Simulation summary

r2SCAN+rVV10 gives the band of the bend of OH bonded to Hf (one mode per cell) at the reacting site after the step Hf-O-H* + SiH(NMe2)3 → Hf-O-SiH(NMe2)2* + HNMe2 (earlier: HfCl4 binds at O-H and loses Cl as HCl, then H2O replaces the grafted group's Cl with OH, releasing HCl (three times)) on α-cristobalite SiO$_{2}$(101) slab bearing 4.9 single silanols (≡Si-OH) per square nanometer of surface (A$_{cell}$ = 1.6 nm²) (remark: the product may have lower forms; less sure, as it couples to atoms that were held) a share of the assigned vibration in the band of 55 %.

r2SCAN+rVV10 predicts that the etch step (*Si)2(*SiH)Si• + SF4(g) → (*Si)2(*SiH)SiF + SF3(g) (the dangling bond taking F from SF4) on Si(100)-(2×1), with one H on each dimer atom (1.18 nm² cell) (remark: not checked against measurements) has an E$_{ads}$ = E(surface + reactant) − E(surface) − E(reactant) of -0.64 eV and a ΔE (separated reactants → adsorbed products) of -1.97 eV.

PBEsol on r2SCAN geometries predicts that vacancy-mediated migration of chromium in molybdenum monocarbide (space group P$\bar{6}$m2) (substitutional on the Mo site, paired with V_Mo) has a Cr magnetic moment at the saddle point of 0 μB.

hybrid DFT (HSE06) predicts that the hydrogen-nitrogen pair (H$_{i}$–N$_{O}$) in wurtzite zinc oxide (space group P6$_{3}$mc) (total spin moment of 1 μB in the +1 charge state and 0 μB in the 0 charge state, with a metastable structure in the 0 charge state) (remark: the carrier changes its orbital on the way; one vibration describes it poorly; such barriers missed their lab check, and real ones can be far lower) has a classical e⁻ capture barrier (CCD curve crossing, q$_{initial}$ = +1) of 0.70 eV.

r2SCAN molecular dynamics predicts that the recoil ejection of Hf from the surface of monoclinic HfO$_{2}$(001) after fluorination, with 7.6 bridging F per nm² (kick along the outward normal to the Hf atom, which has 4 Hf-O and 2 Hf-F bonds to the surface and lies 1.13 Å below the highest atom, 1.06 nm² cell at 0 K, one trajectory after a recoil of 17.35 eV, the departing fragment being the kicked atoms with any ligands that hung on them, less any that have broken away) (remark: may be off, as the trajectory didn't conserve energy well) has a magnetic moment within the departing fragment's atomic spheres at 138.08 fs of 0.00 μB, a magnetic moment within the departing fragment's atomic spheres at 181.38 fs of 0.00 μB, a magnetic moment within the departing fragment's atomic spheres at 225.27 fs of 0.00 μB, a magnetic moment within the departing fragment's atomic spheres at 278.78 fs of 0.00 μB, a magnetic moment within the departing fragment's atomic spheres at 330.17 fs of 0.00 μB and a magnetic moment within the departing fragment's atomic spheres at 371.67 fs of 0.00 μB.

r2SCAN+rVV10 gives a shorted capacitor of polar (Pca21) Hf0.5Zr0.5O2 (001) on Ti-ended TiN(111) and under Au(111) (8 cation planes thick, ordered alloy, rock-salt TiN and fcc Au strained to fit the film, abrupt single-domain model, polarization counted from cubic fluorite, polarized away from the top interface, at the interface that the polarization points away from) (remark: not checked against measurements; the film became distorted at an interface; the film reconstructed here) a distance between the film's outermost cation plane and the first electrode plane of 3.41 Å, a Δz$_{buckling}$ (first electrode layer) of 0.08 Å, a Bader charge per unit area of the electrode half nearer the interface of 1.04 e/nm², an average Bader charge of the film's outermost O atoms of -1.23 e and a maximum height of the film's O atoms above its outermost cation plane of 1.23 Å.

hybrid DFT (HSE06) gives the silicon-magnesium pair (Si$_{C}$–Mg$_{Si}$) in 4H-silicon carbide (space group P6$_{3}$mc) (on the quasi-cubic site of C and the quasi-cubic site of Si, net spin 0 μB at charge 0 and 1 μB at charge -1) (remark: such energies were too low in their lab check) a vertical optical emission energy, conduction band to defect, charge 0 before capture of 1.29 eV, a Franck-Condon photoionization energy for electron release from charge -1 of 2.01 eV, an E$_{em}$^vert (h⁺ capture, initial q = -1) of 1.13 eV and a vertical photoionisation energy for hole release from charge state 0 of 1.85 eV.

r2SCAN+rVV10 gives a single Mg adatom at a close-packed step of Cu(100) an energy at the lower step edge relative to the terrace of -0.480 eV.

optB88-vdW//rev-vdW-DF2 predicts that the reaction RhCl2* → RhCl* + Cl* on Rh(211) precovered with 3.7 P per nm² (1.07 nm² cell) (remark: the same calculation in rev-vdW-DF2 missed its lab check on clean surfaces' barriers) has a barrier height from the adsorbed reactant to the transition state of 0.06 eV, a reverse activation barrier from the separately adsorbed products of 0.50 eV and an E$_{TS}$(covered) − E$_{TS}$(clean), both relative to the gas phase of 0.70 eV.

PBE0-D3(BJ)/SMD//B3LYP-D4 predicts that the aqueous cleavage of the Si-O bond of Si(OSiH3)(CH3)2-OSiH3 (a cluster model of a low-k organosilicate) by H3PO4 with H3O⁺ (3 further explicit waters, etchant at 1 mol/L, its parts already together, associative path) (remark: this method missed its lab check) has a Gibbs free energy barrier at 25 °C (largest rise from the reactants or any preceding minimum) of 85.3 kJ/mol and a log10 of the per-bond transition state theory rate in s⁻¹ at 25 °C with 1 M preformed etchant complex of -2.2.

r2SCAN+rVV10 predicts that NaTaO$_{3}$ in its perovskite form ((110) film at +2% biaxial strain, space group Pna21, pseudocubic axes a ≤ b) (remark: not checked against measurements; functionals disagree on how polar it is) has an average Ta polar off-centering along a of 0.000 Å, an average b-axis polar displacement of tantalum atoms of 0.000 Å and a polar displacement parallel to c averaged over tantalum sites of 0.051 Å.

PBEsol ΔSCF on r2SCAN geometries predicts that Cl on O's site next to a vacancy of O in monoclinic ZrO2 (space group P21/c) (charge +1, on the O site with 3 Zr at 2.05 to 2.16 Å, atom: O with 4 Zr at 2.06 to 2.31 Å, 4.4 Å from the defect) (remark: such values missed their lab check) has an O 1s XPS chemical shift vs. the equivalent site in the defect-free crystal of 0.51 eV and an O 1s core-level shift with respect to the site-averaged pristine bulk value of 0.73 eV.

B3LYP-D4/C-PCM predicts that aqueous-phase Si(OH)$_{3}$-SiH$_{2}$F (prior to attack on the bond marked by the dash) has a Si(central)–Si(leaving) bond length of 2.346 Å.

DFT (r2SCAN) gives polar orthorhombic (Pca21) Hf0.5Zr0.5O2 ((101) film at -1% biaxial strain, one quasi-random Hf16Zr16O64 cell, uniform polarization reversal through the tetragonal structure) (remark: the same calculation in r2SCAN+rVV10 missed its lab check; real films switch at far lower fields) an intrinsic coercive field from max. dE/dP along the path, forward switching of 14.0 MV/cm and an intrinsic coercive field for backward switching, from the steepest slope of the energy path of 14.0 MV/cm.

DFT (r2SCAN) predicts that a free-standing 2.03 nm diameter [110] nanowire of scandium trialuminide (space group Pm$\bar{3}$m) (110-atom Al$_{82}$Sc$_{28}$ repeat unit) has an average relaxation-induced bond strain with respect to the ideal as-cut geometry of 0.0 % and a maximum wire width measured from nucleus to nucleus of 20.2 Å.

r2SCAN + Landauer transport gives hcp Hf (30$\bar{3}$4)[1$\bar{2}$10] symmetric tilt boundary (remark: this method missed its lab check; may not be converged) an AR of 2.94 fΩ m², a R̄ of 61.0 % and an area-normalised Landauer conductance, G/A of 0.2078 ×10¹⁵ S/m².

PBE0-D3(BJ)//ωB97X-D3(BJ) gives gaseous MnCp(CO)(NCMe)⁺ (sextet, cation of: (acetonitrile)(carbonyl)(cyclopentadienyl)manganese) (remark: a ground state's spin is unsure) an electronic energy of the S = 3/2 state relative to the S = 5/2 state of 0.22 eV.

r2SCAN with HSE06 band edges gives a zirconium atom occupying a niobium lattice site (Zr$_{Nb}$) in ferroelectric lithium niobate (optimal growth conditions for doping, Zr at -9.04 eV and Nb at -7.72 eV on a chemical-potential scale where the pure elements are 0) (remark: not checked against measurements) a formation energy E$_{f}$ of the defect with charge +1 for a Fermi level at the top of the valence band of 0.92 eV.

DFT (r2SCAN) predicts that Ni on a Cu site at the Σ5 (310)[001] symmetric tilt grain boundary of θ-phase CuAl$_{2}$ (area per solute atom of 0.91 nm²) (remark: not checked against measurements) has a Rice-Wang ΔW$_{sep}$ per solute, most favorable free-surface site on either side of the fracture (< 0 embrittling) of 0.02 eV, a segregation-induced change in ideal work of fracture per unit area, solute at its most stable site on either fracture surface of 0.00 J m⁻² and a solute segregation energy to the free surface of CuAl$_{2}$, substitutional bulk reference, most favourable site on either fracture surface (negative favours segregation) of -0.02 eV.

r2SCAN with a full core hole predicts that the O atom (of those within 4 Å) whose 1s level changes most at an O vacancy (charge +2) in amorphous InGaZnO_x (In/Ga/Zn molar ratio 2/1/3) (remark: such values missed their lab check; a learned potential made the glass; some sites include a lasting rearrangement of the glass) has a normalized first moment of the O K-edge absorption spectrum over 528–548 eV (1 eV broadening, calibrated to the measured ZnO peak, 5-site average for O bound to 1 In, 1 Ga and 2 Zn) of 538.60 eV, a center of gravity of the O K-edge absorption between 528 and 548 eV, averaged over the 7 sites with 1 In and 3 Zn nearest neighbors (1 eV broadening, calibrated against the experimental ZnO peak) of 538.41 eV, an avg. O K-edge XAS ΔE$_{onset}$ (30 sites, ref. same atom without defect) of -0.15 eV, a minimum signed shift among 30 sites of the O K-edge NEXAFS onset from that of the same atom in the defect-free cell of -1.16 eV, an O K-edge absorption onset shift relative to the same atom without the defect, maximum over 30 sites of 0.50 eV and an O K-edge NEXAFS onset shift scatter (1σ, N = 30 sites) of 0.36 eV.

HSE06+D3(BJ)//r2SCAN+rVV10 predicts that a single Fe adatom on 1L h-BN (remark: the same calculation in r2SCAN+rVV10 missed its lab check on metal adatoms) has an adatom adsorption energy E$_{ads}$ (gas-phase atom as zero, negative if bound) of 0.034 eV.

G0W0@ωB97X-D3(BJ)//ωB97X-D3(BJ) predicts that gaseous SiCl(NHMe) (name: chloro(methylamido)silicon) has a binding energy of occupied level 1, counted from the highest, with levels of like energy grouped of 9.5 eV, a binding energy of occupied level 2, counted from the highest, with levels of like energy grouped of 10.3 eV, a binding energy of occupied level 3, counted from the highest, with levels of like energy grouped of 11.8 eV, a binding energy of occupied level 4, counted from the highest, with levels of like energy grouped of 12.1 eV, a binding energy of occupied level 5, counted from the highest, with levels of like energy grouped of 13.4 eV and a binding energy of occupied level 6, counted from the highest, with levels of like energy grouped of 14.5 eV.

DD-PBE0 on HSE06 geometries predicts that the zinc-lithium pair (Zn$_{Ga}$–Li$_{Zn}$) in IGZO (space group P2/m) (Ga and Zn ordered in rows, charge -1, spin 1/2, about C1 symmetry, nucleus: O with 1 Li at 1.95 Å and 2 Zn at 1.97 to 2.01 Å, with the most spin) has a ¹⁷O A$_{iso}$ of -49.0 MHz, an electron–nuclear dipolar coupling constant T for ¹⁷O (A∥ = A$_{iso}$ + 2T) of -130 MHz, an e²qQ/h for ¹⁷O of -15.0 MHz and a Voronoi spin population of the atom of 0.877 electrons.

r2SCAN with half a core hole predicts that an O atom (neighbours Zn at 1.97 Å (which has 4 O), Zn at 2.02 Å (4 O), Zn at 2.02 Å (4 O), In at 2.14 Å (5 O)) in amorphous In-Zn-O with In:Zn = 1:5 (defect-free, melt-quenched sample 4, broadened by 1 eV, energy scale aligned to the experimental peak of ZnO) (remark: such values missed their lab check; a learned potential made the glass) has an O K-edge XANES onset energy at σ = 0.25 Mb of 531.38 eV, a center of mass of the O K-edge XAS spectrum between 528 and 548 eV of 538.75 eV, an oxygen K-edge absorption peak energy (1st of 3 peaks) of 533.7 eV, a hν at the 2nd of 3 O K-edge absorption maxima of 538.0 eV and a photon energy at the 3rd of 3 O K-edge absorption maxima of 541.4 eV.